First-principles data

| Crystal | Space group | Method | Remark | Result |
|---|---|---|---|---|
| monoclinic calcium niobium nitride (Ca₂NbN₃) | C2/c | hybrid DFT (HSE06) | - | calculated E_g^dir 2.57 eV; calculated band gap including spin-orbit coupling 2.05 eV |
| SrSnTeO6 | P312 | hybrid DFT (HSE06) | - | calculated E_g^dir 4.72 eV; calculated band gap including spin-orbit coupling 4.59 eV; calculated minimum direct band gap with spin-orbit coupling 4.72 eV |
| monoclinic C₁₈H₁₄N₂ | P2₁ | r2SCAN+rVV10 | - | calculated E_g^dir 2.51 eV |
| monoclinic BaCaGeSe₄ | P2₁/m | hybrid DFT (HSE06) | - | calculated E_g^dir 2.59 eV; calculated band gap including spin-orbit coupling 2.39 eV |
| monoclinic thallium uranium fluoride (TlUF₅) | P2₁/c | hybrid DFT (HSE06) | - | calculated E_g^dir 3.41 eV |
| monoclinic manganese titanium selenide (Mn₂TiSe₃) | Pm | hybrid DFT (HSE06) | - | calculated E_g^dir 0.33 eV |
| RbICl4 | I4/mcm | hybrid DFT (HSE06) | - | calculated E_g^dir 3.51 eV; calculated band gap including spin-orbit coupling 3.37 eV; calculated minimum direct band gap with spin-orbit coupling 3.41 eV |
| cubic rubidium sodium europium chloride (Rb₂NaEuCl₆) | Fm-3m | hybrid DFT (HSE06) | - | calculated E_g^dir 2.64 eV |
| monoclinic PaAsS₄ | C2 | r2SCAN+rVV10 | - | calculated E_g^dir 1.56 eV; calculated band gap including spin-orbit coupling 1.27 eV |
| rhombohedral bismuth magnesium gallium oxide (BiMg₂GaO₆) | R3 | hybrid DFT (HSE06) | - | calculated E_g^dir 2.81 eV; calculated band gap including spin-orbit coupling 2.73 eV; calculated minimum direct band gap with spin-orbit coupling 2.83 eV |
| monoclinic SmPN₃ | C2/c | DFT (r2SCAN) | 4f levels left out | calculated E_g^dir 1.64 eV |
| KIrIO6 | P312 | hybrid DFT (HSE06) | - | calculated E_g^dir 1.65 eV |
| NaBiHgF6 | P3 | hybrid DFT (HSE06) | - | calculated E_g^dir 5.34 eV; calculated band gap including spin-orbit coupling 4.59 eV; calculated minimum direct band gap with spin-orbit coupling 5.05 eV |
| triclinic strontium chromium nitride (Sr₂CrN₃) | P-1 | hybrid DFT (HSE06) | - | calculated E_g^dir 2.01 eV; calculated band gap including spin-orbit coupling 1.95 eV |
| orthorhombic actinium iron oxide (AcFeO₃) | Imma | hybrid DFT (HSE06) | - | calculated E_g^dir 3.75 eV; calculated band gap including spin-orbit coupling 3.68 eV |
| monoclinic C₁₁H₁₂ClN | P2₁ | hybrid DFT (HSE06) | - | calculated E_g^dir 3.82 eV; calculated band gap including spin-orbit coupling 3.80 eV |